Computed values

formula	symmetry	theory	remark	formation energy per atom [eV per atom]
Y5RuAl4	P4/mmm	HSE	doubtful: it includes the strain energy of another functional's geometry	-0.5